First-principles data

Au substituting for Zn (site 2 of 2) in O₈Ta₂Zn₃ [C2/c, monoclinic] (sublattice concentration 1/6) was studied in r2SCAN+D3(BJ)-ATM (remark: doubtful: it includes the strain energy of another functional's geometry), where its substitution energy equals 5.08 eV.
Na substituting for Li (site 2 of 2) in Cs₂GaLi₃O₄ [Ibam, orthorhombic] (sublattice concentration 1/12) was studied in HSE06 (remark: doubtful: it includes the strain energy of another functional's geometry), where its substitution energy equals 1.20 eV.
Within PBEsol, substitutional Be in BC8 silicon (sublattice concentration 1/64) is found to have a substitution energy of 0.98 eV.
Within PBEsol, W substituting for Mo in majindeite (Mg₂Mo₃O₈) (sublattice concentration 1/6) (remark: doubtful: this method may have relaxed the cell to another structure than the given one) is found to have a substitution energy of -0.02 eV.
Hf substituting for Ti (site 3 of 3) in O₈SiTi₃ [Pm, monoclinic] (sublattice concentration 1/6) was studied in r2SCAN, where its substitution energy equals -0.87 eV.
Within PBEsol, Ag substituting for Sc in Sc4C3 [I-43d] (1 in 16) is found to have a substitution energy of 3.72 eV.
Sn substituting for Ga in a sheet of FGaS (sublattice concentration 1/12) was studied in PET-OMat-S (machine-learned potential), where its substitution energy equals 1.68 eV.
P substituting for Te (site 2 of 7) in ordered TiMoSe₀.₅Te₃.₅ [P3m1, trigonal] (sublattice concentration 1/21) was studied in PET-OMat-S (machine-learned potential) (remark: doubtful: it includes the strain energy of another functional's geometry), where its substitution energy equals 0.30 eV.
Within r2SCAN, C substituting for O in Ti6O [P-31c] (1 in 6) is found to have a substitution energy of 4.18 eV.
La substituting for Ba in Ba₂O₆RuSc [Fm3̄m, cubic] (sublattice concentration 1/6) was studied in MACE-MPA-0 (machine-learned potential) (remark: not the ground state), where its substitution energy equals -1.91 eV.
I substituting for Se (next to 3 Cd and 3 Pb) in Pb4CdSe2Te3 [Cm] (1 in 6) was studied in PBEsol, where its substitution energy equals 0.22 eV.
Within r2SCAN, P substituting for S in ordered Mg₀.₅Cd₀.₅S₀.₅Te₀.₅ [I2₁2₁2₁, orthorhombic] (sublattice concentration 1/8) is found to have a substitution energy of 2.84 eV.
Within PBEsol, V substituting for Si in BaSiO3 [P212121] (1 in 8) is found to have a substitution energy of 1.86 eV.
Within MACE-MPA-0 (machine-learned potential), Al substituting for W in 2H-tungsten ditelluride (sublattice concentration 1/8) (remark: doubtful: it includes the strain energy of another functional's geometry) is found to have a substitution energy of 0.66 eV.
Within MS-PBEl, Ti substituting for W in tetragonal tungsten(VI) oxide [P4/ncc, tetragonal] (sublattice concentration 1/8) (remark: doubtful: it includes the strain energy of another functional's geometry) is found to have a substitution energy of 1.30 eV.
Within optB88-vdW, Ga substituting for Pt in Al₃PtY₄ [Pmm2, orthorhombic] (sublattice concentration 1/4) (remark: doubtful: it includes the strain energy of another functional's geometry) is found to have a substitution energy of 1.41 eV.
Within r2SCAN, Hf substituting for Zr in Cu₂GaZr [P6₃/mmc, hexagonal] (sublattice concentration 1/8) is found to have a substitution energy of 0.19 eV.
Sn substituting for Sc in NiAs-type ScTe [P63/mmc] (1 in 24) was studied in r2SCAN+rVV10, where its substitution energy equals 3.14 eV.
Within r2SCAN, Pt substituting for Ta in 1T-tantalum disulfide [P3̄m1, trigonal] (sublattice concentration 1/9) (remark: doubtful: it includes the strain energy of another functional's geometry) is found to have a substitution energy of 2.90 eV.
As substituting for Se (site 2 of 3) in V2Sn2S5Se3 [Pm] (1 in 6) was studied in r2SCAN (remark: doubtful: it includes the strain energy of another functional's geometry), where its substitution energy equals 1.09 eV.
Cl substituting for Se (site 1 of 3) in GePdSe₃ [C2/m, monoclinic] (sublattice concentration 1/18) was studied in r2SCAN (remark: doubtful: it includes the strain energy of another functional's geometry), where its substitution energy equals 0.46 eV.
Ga substituting for Ge (6-fold site) in Ge₂O₅Sr [C2/c, monoclinic] (sublattice concentration 1/8) was studied in LDA (remark: doubtful: it includes the strain energy of another functional's geometry), where its substitution energy equals 1.11 eV.
Au substituting for Pt in LaIrPtGa2 [Cmme] (1 in 6) was studied in HSE06 (remark: doubtful: it includes the strain energy of another functional's geometry), where its substitution energy equals 1.14 eV.
Sn substituting for Ta in MoTa₂Ti [Immm, orthorhombic] (sublattice concentration 1/18) was studied in SOGGA11 (remark: doubtful: it includes the strain energy of another functional's geometry), where its substitution energy equals -0.27 eV.
Within vdW-DF-C09, Zr substituting for Ca in Ca2IrPt3Si4 [C222] (1 in 6) (remark: doubtful: it includes the strain energy of another functional's geometry) is found to have a substitution energy of 0.42 eV.
Within PBEsol, Cs substituting for K (next to 6 Br) in Br₄HK₅ [I4/mmm, tetragonal] (sublattice concentration 1/15) (remark: doubtful: it relaxed to a cell whose proportions differ from the given one's by over 8%) is found to have a substitution energy of 0.16 eV.
Rh substituting for Co (6-fold site) in Sc3Co2In4 [P-6] (1 in 6) was studied in HSE06 (remark: doubtful: it includes the strain energy of another functional's geometry), where its substitution energy equals -1.73 eV.
Pd substituting for Pt (10-fold site) in MoPt₂Si₃ [Pmc2₁, orthorhombic] (sublattice concentration 1/8) was studied in PET-MAD-S 1.6 (machine-learned potential), where its substitution energy equals 0.26 eV.
Within r2SCAN, Ta substituting for Zn in ilmenite-type ZnGeO3 [R-3] (1 in 8) is found to have a substitution energy of 1.46 eV.
Within rev-vdW-DF2, S substituting for Br (site 3 of 4) in Br₁₂CSc₇ [R3, rhombohedral] (sublattice concentration 1/24) (remark: doubtful: it includes the strain energy of another functional's geometry) is found to have a substitution energy of 0.27 eV.
N substituting for O in GaOSc₃ [Pm3̄m, cubic] (sublattice concentration 1/7) was studied in PBEsol, where its substitution energy equals 1.70 eV.
Ga substituting for Pt in Ir₂Pt [I4/mmm, tetragonal] (sublattice concentration 1/9) was studied in PBEsol, where its substitution energy equals -0.98 eV.